r²SCAN predicts that cubic CaScFeGa<sub>6</sub> in #216 has a mean atomic volume of 17.6 Å^3/atom.